## AgSbO3 (space group C2/m)
PET-OMAD-S (machine-learned potential) results
shear modulus (Hill average): 21.58 GPa
Young's modulus (Hill average): 60.00 GPa
Poisson's ratio (Hill average): 0.391
longitudinal speed of sound in a polycrystal: 4.285 km/s
transverse speed of sound in a polycrystal: 1.817 km/s
elastic Debye temperature: 253.1 K

## MgZn3Se4 (space group Pmm2)
PET-OMat-S (machine-learned potential) results
shear modulus (Hill average): 24.13 GPa
Young's modulus (Hill average): 62.81 GPa
Poisson's ratio (Hill average): 0.302
longitudinal speed of sound in a polycrystal: 4.319 km/s
transverse speed of sound in a polycrystal: 2.301 km/s
elastic Debye temperature: 263.8 K

## Mo₂SiGe (space group No. 65)
PET-OMat-S (machine-learned potential) results
shear modulus (Hill average): 52.68 GPa
Young's modulus (Hill average): 143.3 GPa
Poisson's ratio (Hill average): 0.360
longitudinal speed of sound in a polycrystal: 5.490 km/s
transverse speed of sound in a polycrystal: 2.567 km/s
elastic Debye temperature: 347.4 K

## barium strontium gold arsenide (BaSrAuAs) (space group No. 216)
MACE-MPA-0 (machine-learned potential) results
shear modulus (Hill average): 17.34 GPa
Young's modulus (Hill average): 44.15 GPa
elastic constant C11: 66.79 GPa
elastic constant C12: 15.30 GPa
elastic constant C44: 13.24 GPa
Poisson's ratio (Hill average): 0.273

## Hg₃ZnSe₂Te₂ (space group No. 160)
Stillinger-Weber (force field) results
shear modulus (Hill average): 17.27 GPa
Young's modulus (Hill average): 46.32 GPa
elastic constant C11: 73.90 GPa
elastic constant C12: 37.29 GPa
elastic constant C13: 34.60 GPa
elastic constant C33: 75.59 GPa

## HfRuCoGa (space group F-43m)
PET-OMat-S (machine-learned potential) results
shear modulus (Hill average): 86.09 GPa
Young's modulus (Hill average): 223.8 GPa
elastic constant C11: 295.2 GPa
elastic constant C12: 131.6 GPa
elastic constant C44: 89.09 GPa
Poisson's ratio (Hill average): 0.300

## scandium indium nitride (ScIn₄N₅) (space group No. 119)
DFT (PBEsol) results
shear modulus (Hill average): 49.12 GPa
Young's modulus (Hill average): 131.7 GPa
elastic constant C11: 227.8 GPa
elastic constant C12: 69.17 GPa
elastic constant C13: 118.9 GPa

## lanthanum nickel phosphide (LaNi₂P₂) (space group No. 139)
PET-OMAD-S (machine-learned potential) results
shear modulus (Hill average): 67.47 GPa
Young's modulus (Hill average): 170.4 GPa
elastic constant C11: 251.3 GPa
elastic constant C12: 84.38 GPa
elastic constant C13: 83.33 GPa
elastic constant C33: 129.7 GPa

## scandium indium sulfide (ScInS₂) (space group No. 166)
WC results
shear modulus (Hill average): 33.21 GPa
Young's modulus (Hill average): 83.60 GPa
elastic constant C11: 103.8 GPa
elastic constant C12: 29.00 GPa
elastic constant C13: 34.65 GPa

## hafnium tantalum niobium carbide (HfTa₃Nb₂C₃) (space group No. 156)
PET-OMat-S (machine-learned potential) results
shear modulus (Hill average): 92.83 GPa
Young's modulus (Hill average): 242.6 GPa
elastic constant C11: 386.9 GPa
elastic constant C12: 106.0 GPa
elastic constant C13: 122.3 GPa
elastic constant C33: 408.3 GPa

## Nb2FeMn (space group Fm-3m)
MACE-MPA-0 (machine-learned potential) results
shear modulus (Hill average): 59.32 GPa
Young's modulus (Hill average): 160.9 GPa
elastic constant C11: 279.5 GPa
elastic constant C12: 139.4 GPa
elastic constant C44: 53.07 GPa
Poisson's ratio (Hill average): 0.356

## scandium gallium nitride (Sc₄GaN₅) (space group No. 166)
DFT (PBEsol) results
shear modulus (Hill average): 133.7 GPa
Young's modulus (Hill average): 332.4 GPa
elastic constant C11: 424.8 GPa
elastic constant C12: 124.8 GPa
elastic constant C13: 100.9 GPa

## Li2BaCaBi2 (space group P-3m1)
vdW-DF3-opt2 results
shear modulus (Hill average): 26.19 GPa
Young's modulus (Hill average): 61.91 GPa
elastic constant C11: 72.21 GPa
elastic constant C12: 13.30 GPa
elastic constant C13: 16.93 GPa

## Hg₂Zn₄Se₃Te₃ (space group No. 156)
DFT (PBEsol) results
shear modulus (Hill average): 19.93 GPa
Young's modulus (Hill average): 52.96 GPa
elastic constant C11: 80.34 GPa
elastic constant C12: 37.10 GPa
elastic constant C13: 33.93 GPa
elastic constant C33: 94.48 GPa

## TaTiSi (space group Cmcm)
MACE-MPA-0 (machine-learned potential) results
shear modulus (Hill average): 79.30 GPa
Young's modulus (Hill average): 206.0 GPa
Poisson's ratio (Hill average): 0.299
longitudinal speed of sound in a polycrystal: 5.550 km/s
transverse speed of sound in a polycrystal: 2.972 km/s
elastic Debye temperature: 393.5 K

## CdHg3Se2Te2 (space group Cmm2)
DFT-LDA results
shear modulus (Hill average): 14.65 GPa
Young's modulus (Hill average): 40.39 GPa
Poisson's ratio (Hill average): 0.378
longitudinal speed of sound in a polycrystal: 3.089 km/s
transverse speed of sound in a polycrystal: 1.367 km/s
elastic Debye temperature: 148.1 K

## Al₃Se₂S₂ (space group No. 12)
PET-OMat-S (machine-learned potential) results
shear modulus (Hill average): 40.01 GPa
Young's modulus (Hill average): 96.84 GPa
highest zone-centre vibration of the computed cell: 383.5 cm⁻¹
Poisson's ratio (Hill average): 0.210
longitudinal speed of sound in a polycrystal: 5.414 km/s
transverse speed of sound in a polycrystal: 3.280 km/s

## Ba₄Si₃GeO₁₂ (space group No. 1)
HSE06 hybrid DFT results
shear modulus (Hill average): 30.01 GPa
Young's modulus (Hill average): 76.44 GPa
highest zone-centre vibration of the computed cell: 1031 cm⁻¹
energy of mixing from BaSiO3 and BaGeO3 in the P212121 structure: 1.797 meV/atom
Poisson's ratio (Hill average): 0.274
longitudinal speed of sound in a polycrystal: 4.608 km/s

## K2PdS2 (space group Cmc21)
PET-OMAD-S (machine-learned potential) results
shear modulus (Hill average): 14.44 GPa
Young's modulus (Hill average): 38.01 GPa
highest zone-centre vibration of the computed cell: 323.0 cm⁻¹
Poisson's ratio (Hill average): 0.316
longitudinal speed of sound in a polycrystal: 3.976 km/s
transverse speed of sound in a polycrystal: 2.061 km/s

## HgZn₇S₄Se₄ (space group No. 156)
PET-OMat-S (machine-learned potential) results
shear modulus (Hill average): 27.82 GPa
Young's modulus (Hill average): 72.10 GPa
elastic constant C11: 95.65 GPa
elastic constant C12: 42.90 GPa
elastic constant C13: 34.21 GPa
elastic constant C33: 116.2 GPa

## magnesium cadmium sulfide (MgCd₄S₅) (space group No. 82)
PET-OMAD-S+D3(BJ) (machine-learned potential) results
shear modulus (Hill average): 15.57 GPa
Young's modulus (Hill average): 43.18 GPa
elastic constant C11: 80.29 GPa
elastic constant C12: 52.84 GPa
elastic constant C13: 58.17 GPa
elastic constant C33: 74.56 GPa

## magnesium nickel phosphide (MgNiP) (space group No. 129)
PET-OMAD-S (machine-learned potential) results
shear modulus (Hill average): 49.58 GPa
Young's modulus (Hill average): 128.6 GPa
elastic constant C11: 168.1 GPa
elastic constant C12: 60.05 GPa
elastic constant C13: 78.08 GPa
elastic constant C33: 186.1 GPa

## CdHg₃STe₃ (space group No. 38)
Stillinger-Weber (force field) results
shear modulus (Hill average): 17.73 GPa
Young's modulus (Hill average): 47.21 GPa
Poisson's ratio (Hill average): 0.331
longitudinal speed of sound in a polycrystal: 3.066 km/s
transverse speed of sound in a polycrystal: 1.540 km/s
elastic Debye temperature: 163.1 K

## alpha-cristobalite germania
r2SCAN meta-GGA results
shear modulus (Hill average): 23.20 GPa
Young's modulus (Hill average): 47.49 GPa
elastic constant C11: 41.71 GPa
elastic constant C12: 1.00 GPa
elastic constant C13: 6.88 GPa
elastic constant C33: 36.57 GPa
observed: GeO2 (amorphous): shear modulus 18.7 GPa (glass, listed for glass transition range); GeO2 (amorphous, glass): Young's modulus 43.3 GPa